According to DFT (r2SCAN), triclinic N₂O₁₁Zr₇ [P1] has a wavenumber ν̃ of the most intense IR line of 400 cm⁻¹, an integrated IR intensity (strongest peak) of 1653 km/mol, an IR intensity summed over all modes of 27702 km/mol and a largest ω_LO among the polar modes of 784 cm⁻¹.
According to DFT (r2SCAN), rhombohedral Al₃B₄InO₁₂ [R32] (temp. 600 K) has a cubic anharmonic force as a percentage of the harmonic force at classical thermal displacements of 16, a Γ_4ph as a percentage of Γ_total for heat-carrying phonons of 9 and a percentage of lattice thermal conductivity from wave-like tunnelling of 22.